Simulation summary

When Sc3SbS6 (C2/m) is calculated with r2SCAN, the energy of formation is -1.68 eV per atom.
When Ti5Ta3Al2B8C2 (P6_3/mmc) is calculated with r2SCAN, the bulk modulus is 227 GPa.
We ran r2SCAN on a (221)-oriented Li2PtSn surface (F-43m) and found that its surface energy is 0.87 J/m².
When K3TlNbO3F3 (I4mm) is calculated with DD-r2SCANH with spin-orbit coupling, the calculated band gap is 4.37 eV.
When the (01-12) surface of Rb3Sc8S12 (P-3m1) is calculated with r2SCAN, the surface energy is 0.51 J/m².
We ran r2SCAN on Al4Mo5ReN12 (P-62m) and found that its net moment is 0.00 μB per atom.
We ran RPBE on a (110)-oriented Mg9PtAu6 surface (Pm-3m) and found that its adsorption energy of H by RPBE is -0.17 eV.
We ran r2SCAN with spin-orbit coupling on CuZn2GaTe4 (I-42m) and found that its overall share of the valence edge's spins on one axis in r2SCAN is 50 %, its spin splitting at the conduction edge in r2SCAN is 0.000 meV, its linear coefficient of the conduction edge's spin splitting in r2SCAN is 0.01 eV Å, its share of Rashba's pattern in the conduction edge's spins in r2SCAN is 0.00 % and its valley splitting of the valence edge in r2SCAN is 0.000 meV.